We ran rSCAN on a 2D form of CoC2N2S2 (isotropic in-plane strain of +3%) and found that its calculated band gap is 0.00 eV.
When ordered Ge0.75Si0.25O2 [Cmmm, No. 65] ((100) plane strained biaxially by +0.5%) is calculated with PBE0@PBE, the calculated band gap is 4.33 eV.
When AgCl (silver chloride) [P63mc, No. 186] is calculated with revPBE, the calculated band gap is 1.54 eV. In the lab, AgCl (Fm-3m) shows a band gap of 3.2 eV (indirect).
We ran PW91 on a 2D form of SnVSe4 (isotropic in-plane strain of +1.5%) and found that its calculated band gap is 0.00 eV.
We ran HSE06@PBE on SiO2 (silica) [P6222, No. 180] and found that its calculated band gap is 7.53 eV. As measured, SiO2 (hexagonal, P3121) has a band gap of 8.9 eV (direct).
When K3B2Nb3O12 [P31m, No. 157] ((0001) plane strained biaxially by +2.4%, remaining dimensions unchanged) is calculated with PBEsol, the calculated band gap is 2.09 eV.
We ran GW (G₀W₀@PBE) on S [P3121] and found that its calculated band gap is 3.11 eV. Measurements on S (Fddd) find a band gap of 2.5 eV.
When Zn6S3SeTe2 [P3m1, No. 156] ((0001) plane strained biaxially by -1.6%) is calculated with LDA (remark: doubtful: the gap is so narrow that the bands may be crossed or inverted), the calculated band gap is 0.14 eV.
We ran HSE06@PBE on CaH2 (calcium hydride) [P42/mnm, No. 136] (pressure: 16 GPa) and found that its calculated band gap is 2.59 eV.
We ran GW (G₀W₀@LDA) on cubic zirconia [Fm-3m, No. 225] (pressure: 7.5 GPa) and found that its calculated band gap is 5.02 eV. When ZrO2 (cubic fluorite, Fm-3m) at ambient pressure is measured, the band gap is 5.8 eV (indirect).
We ran PBE+D3(BJ) on AlBN2 [P3m1] (at 1.5 GPa) and found that its calculated band gap is 0.00 eV.
When CrTiP [P-62m, No. 189] (pressure: 20 GPa) is calculated with rSCAN, the calculated band gap is 0.00 eV.